ωB97M-V/SMD//B3LYP-D4 with no outer waters predicts that aqueous [TaO(C2H4NO2)(OH)4]²⁻ (distorted octahedral, singlet, ligand bound by 1 amine N; ligand, in any protonation state: glycinate) has a Wiberg bond order from Ta to the ligand's amine N of 0.22, a Wiberg bond order from Ta to oxo of 1.57, a lowest Wiberg bond order from Ta to hydroxide of 0.61 and a highest Wiberg bond order from Ta to hydroxide of 0.79.